the W + Pb system (two neutral atoms in free space) (lowest state identified, atoms colliding head-on, vs. initial relative kinetic energy) was studied in scalar-relativistic PBE0 (remark: not checked against measurements; lacks spin-orbit coupling, which matters here), where its minimum internuclear distance at a collision energy of 1 eV equals 2.140 Å, its minimum internuclear distance at a collision energy of 3 eV equals 2.024 Å, its minimum internuclear distance at a collision energy of 10 eV equals 1.824 Å, its minimum internuclear distance at a collision energy of 30 eV equals 1.584 Å and its minimum internuclear distance at a collision energy of 100 eV equals 1.293 Å.
the F + Ru system (two neutral atoms in free space) (lowest state identified, atoms colliding head-on, vs. initial relative kinetic energy) was studied in scalar-relativistic CCSD(T) (remark: not checked against measurements), where its minimum internuclear distance at a collision energy of 1000 eV equals 0.4613 Å and its minimum internuclear distance at a collision energy of 3000 eV equals 0.3015 Å.
the P + Ga system (two neutral atoms in free space) (lowest state identified, atoms colliding head-on, vs. initial relative kinetic energy) was studied in scalar-relativistic ωB97M-V (remark: not checked against measurements), where its minimum internuclear distance at a collision energy of 1 eV equals 1.709 Å, its minimum internuclear distance at a collision energy of 3 eV equals 1.600 Å, its minimum internuclear distance at a collision energy of 10 eV equals 1.413 Å, its minimum internuclear distance at a collision energy of 30 eV equals 1.183 Å, its minimum internuclear distance at a collision energy of 100 eV equals 0.908 Å and its minimum internuclear distance at a collision energy of 300 eV equals 0.694 Å.
the Y + Pd system (two neutral atoms in free space) (lowest state identified, atoms colliding head-on, vs. initial relative kinetic energy) was studied in scalar-relativistic CCSD(T) (remark: not checked against measurements), where its minimum internuclear distance at a collision energy of 1000 eV equals 0.676 Å and its minimum internuclear distance at a collision energy of 3000 eV equals 0.4783 Å.
the F + Ga system (two neutral atoms in free space) (lowest state identified, atoms colliding head-on, vs. initial relative kinetic energy) was studied in scalar-relativistic PBE0 (remark: not checked against measurements), where its minimum internuclear distance at a collision energy of 1000 eV equals 0.4078 Å and its minimum internuclear distance at a collision energy of 3000 eV equals 0.2651 Å.
the P + Bi system (two neutral atoms in free space) (lowest state identified, atoms colliding head-on, vs. initial relative kinetic energy) was studied in scalar-relativistic r2SCAN (remark: not checked against measurements; lacks spin-orbit coupling, which matters here), where its minimum internuclear distance at a collision energy of 1 eV equals 1.834 Å, its minimum internuclear distance at a collision energy of 3 eV equals 1.763 Å, its minimum internuclear distance at a collision energy of 10 eV equals 1.611 Å, its minimum internuclear distance at a collision energy of 30 eV equals 1.395 Å and its minimum internuclear distance at a collision energy of 100 eV equals 1.104 Å.
Within scalar-relativistic MP2, the N + Hf system (two neutral atoms in free space) (lowest state identified, atoms colliding head-on, vs. initial relative kinetic energy) (remark: not checked against measurements) is found to have a minimum internuclear distance at a collision energy of 300 eV of 0.654 Å, a minimum internuclear distance at a collision energy of 1000 eV of 0.4549 Å and a minimum internuclear distance at a collision energy of 3000 eV of 0.3066 Å.
an isolated pair of neutral He and Fe atoms (lowest electronic state found, head-on collision, by centre-of-mass energy) was studied in scalar-relativistic r2SCAN (remark: not checked against measurements), where its minimum internuclear distance at a collision energy of 1000 eV equals 0.2191 Å and its minimum internuclear distance at a collision energy of 3000 eV equals 0.1178 Å.
Within scalar-relativistic ωB97M-V, the N + Pb system (two neutral atoms in free space) (lowest state identified, atoms colliding head-on, vs. initial relative kinetic energy) (remark: not checked against measurements) is found to have a minimum internuclear distance at a collision energy of 1000 eV of 0.4873 Å and a minimum internuclear distance at a collision energy of 3000 eV of 0.3251 Å.
the Rh + Pb system (two neutral atoms in free space) (lowest state identified, atoms colliding head-on, vs. initial relative kinetic energy) was studied in scalar-relativistic ωB97M-V (remark: not checked against measurements), where its minimum internuclear distance at a collision energy of 1000 eV equals 0.754 Å and its minimum internuclear distance at a collision energy of 3000 eV equals 0.554 Å.
an isolated pair of neutral Ca and Pb atoms (lowest electronic state found, head-on collision, by centre-of-mass energy) was studied in scalar-relativistic ωB97M-V (remark: not checked against measurements; lacks spin-orbit coupling, which matters here), where its minimum internuclear distance at a collision energy of 1 eV equals 2.342 Å, its minimum internuclear distance at a collision energy of 3 eV equals 2.151 Å, its minimum internuclear distance at a collision energy of 10 eV equals 1.810 Å, its minimum internuclear distance at a collision energy of 30 eV equals 1.501 Å and its minimum internuclear distance at a collision energy of 100 eV equals 1.172 Å.
Within scalar-relativistic LDA, the Rb + Nb system (two neutral atoms in free space) (lowest state identified, atoms colliding head-on, vs. initial relative kinetic energy) (remark: not checked against measurements) is found to have a minimum internuclear distance at a collision energy of 1 eV of 2.137 Å, a minimum internuclear distance at a collision energy of 3 eV of 1.950 Å, a minimum internuclear distance at a collision energy of 10 eV of 1.709 Å, a minimum internuclear distance at a collision energy of 30 eV of 1.456 Å, a minimum internuclear distance at a collision energy of 100 eV of 1.163 Å and a minimum internuclear distance at a collision energy of 300 eV of 0.902 Å.
the B + Rb system (two neutral atoms in free space) (lowest state identified, atoms colliding head-on, vs. initial relative kinetic energy) was studied in scalar-relativistic Hartree-Fock (remark: not checked against measurements), where its minimum internuclear distance at a collision energy of 1000 eV equals 0.3696 Å and its minimum internuclear distance at a collision energy of 3000 eV equals 0.2211 Å.
the Na + La system (two neutral atoms in free space) (lowest state identified, atoms colliding head-on, vs. initial relative kinetic energy) was studied in scalar-relativistic LDA (remark: not checked against measurements), where its minimum internuclear distance at a collision energy of 1000 eV equals 0.522 Å and its minimum internuclear distance at a collision energy of 3000 eV equals 0.3513 Å.
Within scalar-relativistic ωB97M-V, the P + Sr system (two neutral atoms in free space) (lowest state identified, atoms colliding head-on, vs. initial relative kinetic energy) (remark: not checked against measurements) is found to have a minimum internuclear distance at a collision energy of 1 eV of 2.030 Å, a minimum internuclear distance at a collision energy of 3 eV of 1.875 Å, a minimum internuclear distance at a collision energy of 10 eV of 1.613 Å, a minimum internuclear distance at a collision energy of 30 eV of 1.336 Å, a minimum internuclear distance at a collision energy of 100 eV of 1.045 Å and a minimum internuclear distance at a collision energy of 300 eV of 0.767 Å.
Within scalar-relativistic ωB97M-V, the Ag + Pt system (two neutral atoms in free space) (lowest state identified, atoms colliding head-on, vs. initial relative kinetic energy) (remark: not checked against measurements) is found to have a minimum internuclear distance at a collision energy of 300 eV of 0.984 Å, a minimum internuclear distance at a collision energy of 1000 eV of 0.744 Å and a minimum internuclear distance at a collision energy of 3000 eV of 0.548 Å.
Within scalar-relativistic ωB97M-V, the Fe + Ni system (two neutral atoms in free space) (lowest state identified, atoms colliding head-on, vs. initial relative kinetic energy) (remark: not checked against measurements) is found to have a minimum internuclear distance at a collision energy of 1 eV of 1.692 Å, a minimum internuclear distance at a collision energy of 3 eV of 1.570 Å, a minimum internuclear distance at a collision energy of 10 eV of 1.378 Å, a minimum internuclear distance at a collision energy of 30 eV of 1.160 Å, a minimum internuclear distance at a collision energy of 100 eV of 0.923 Å and a minimum internuclear distance at a collision energy of 300 eV of 0.716 Å.
Within scalar-relativistic r2SCAN, the Se + Rb system (two neutral atoms in free space) (lowest state identified, atoms colliding head-on, vs. initial relative kinetic energy) (remark: not checked against measurements) is found to have a minimum internuclear distance at a collision energy of 1000 eV of 0.619 Å and a minimum internuclear distance at a collision energy of 3000 eV of 0.4344 Å.
Within scalar-relativistic ωB97M-V, the B + Na system (two neutral atoms in free space) (lowest state identified, atoms colliding head-on, vs. initial relative kinetic energy) (remark: not checked against measurements) is found to have a minimum internuclear distance at a collision energy of 1000 eV of 0.2343 Å and a minimum internuclear distance at a collision energy of 3000 eV of 0.1268 Å.
the Cu + Tc system (two neutral atoms in free space) (lowest state identified, atoms colliding head-on, vs. initial relative kinetic energy) was studied in scalar-relativistic LDA (remark: not checked against measurements), where its minimum internuclear distance at a collision energy of 1000 eV equals 0.605 Å and its minimum internuclear distance at a collision energy of 3000 eV equals 0.4304 Å.
the S + Ba system (two neutral atoms in free space) (lowest state identified, atoms colliding head-on, vs. initial relative kinetic energy) was studied in scalar-relativistic ωB97M-V (remark: not checked against measurements), where its minimum internuclear distance at a collision energy of 1000 eV equals 0.584 Å and its minimum internuclear distance at a collision energy of 3000 eV equals 0.3943 Å.
the Ni + Ta system (two neutral atoms in free space) (lowest state identified, atoms colliding head-on, vs. initial relative kinetic energy) was studied in scalar-relativistic ωB97M-V (remark: not checked against measurements), where its minimum internuclear distance at a collision energy of 300 eV equals 0.848 Å, its minimum internuclear distance at a collision energy of 1000 eV equals 0.643 Å and its minimum internuclear distance at a collision energy of 3000 eV equals 0.4691 Å.
the B + C system (two neutral atoms in free space) (lowest state identified, atoms colliding head-on, vs. initial relative kinetic energy) was studied in scalar-relativistic ωB97M-V (remark: not checked against measurements), where its minimum internuclear distance at a collision energy of 1000 eV equals 0.1768 Å and its minimum internuclear distance at a collision energy of 3000 eV equals 0.0878 Å.
the Mg + P system (two neutral atoms in free space) (lowest state identified, atoms colliding head-on, vs. initial relative kinetic energy) was studied in scalar-relativistic CCSD(T) (remark: not checked against measurements), where its minimum internuclear distance at a collision energy of 3000 eV equals 0.231 Å.
Within scalar-relativistic LDA, the Ga + Au system (two neutral atoms in free space) (lowest state identified, atoms colliding head-on, vs. initial relative kinetic energy) (remark: not checked against measurements) is found to have a minimum internuclear distance at a collision energy of 1 eV of 1.763 Å, a minimum internuclear distance at a collision energy of 3 eV of 1.703 Å, a minimum internuclear distance at a collision energy of 10 eV of 1.569 Å, a minimum internuclear distance at a collision energy of 30 eV of 1.383 Å, a minimum internuclear distance at a collision energy of 100 eV of 1.141 Å and a minimum internuclear distance at a collision energy of 300 eV of 0.905 Å.
the Be + Ni system (two neutral atoms in free space) (lowest state identified, atoms colliding head-on, vs. initial relative kinetic energy) was studied in scalar-relativistic r2SCAN (remark: not checked against measurements), where its minimum internuclear distance at a collision energy of 1000 eV equals 0.2916 Å and its minimum internuclear distance at a collision energy of 3000 eV equals 0.177 Å.
an isolated pair of neutral K atoms (lowest electronic state found, head-on collision, by centre-of-mass energy) was studied in scalar-relativistic ωB97M-V (remark: not checked against measurements), where its minimum internuclear distance at a collision energy of 1000 eV equals 0.4689 Å and its minimum internuclear distance at a collision energy of 3000 eV equals 0.3038 Å.
the Mo + Sn system (two neutral atoms in free space) (lowest state identified, atoms colliding head-on, vs. initial relative kinetic energy) was studied in scalar-relativistic MP2 (remark: not checked against measurements; less sure, as one determinant describes the pair poorly), where its minimum internuclear distance at a collision energy of 30 eV equals 1.509 Å.
the Sr + Lu system (two neutral atoms in free space) (lowest state identified, atoms colliding head-on, vs. initial relative kinetic energy) was studied in scalar-relativistic Hartree-Fock (remark: not checked against measurements), where its minimum internuclear distance at a collision energy of 1 eV equals 2.639 Å, its minimum internuclear distance at a collision energy of 3 eV equals 2.325 Å, its minimum internuclear distance at a collision energy of 10 eV equals 1.906 Å, its minimum internuclear distance at a collision energy of 30 eV equals 1.549 Å, its minimum internuclear distance at a collision energy of 100 eV equals 1.203 Å and its minimum internuclear distance at a collision energy of 300 eV equals 0.936 Å.
Within scalar-relativistic MP2, the Cu–Cu pair (neutral atoms, isolated) (lowest state identified, atoms colliding head-on, vs. initial relative kinetic energy) (remark: not checked against measurements) is found to have a minimum internuclear distance at a collision energy of 1 eV of 1.674 Å, a minimum internuclear distance at a collision energy of 3 eV of 1.587 Å, a minimum internuclear distance at a collision energy of 10 eV of 1.420 Å and a minimum internuclear distance at a collision energy of 100 eV of 0.978 Å.
the Te + Au system (two neutral atoms in free space) (lowest state identified, atoms colliding head-on, vs. initial relative kinetic energy) was studied in scalar-relativistic PBE0 (remark: not checked against measurements), where its minimum internuclear distance at a collision energy of 1 eV equals 1.988 Å, its minimum internuclear distance at a collision energy of 3 eV equals 1.905 Å, its minimum internuclear distance at a collision energy of 10 eV equals 1.742 Å, its minimum internuclear distance at a collision energy of 30 eV equals 1.535 Å, its minimum internuclear distance at a collision energy of 100 eV equals 1.274 Å and its minimum internuclear distance at a collision energy of 300 eV equals 1.028 Å.
Within scalar-relativistic r2SCAN, the Cd + Tl system (two neutral atoms in free space) (lowest state identified, atoms colliding head-on, vs. initial relative kinetic energy) (remark: not checked against measurements) is found to have a minimum internuclear distance at a collision energy of 300 eV of 1.023 Å, a minimum internuclear distance at a collision energy of 1000 eV of 0.764 Å and a minimum internuclear distance at a collision energy of 3000 eV of 0.562 Å.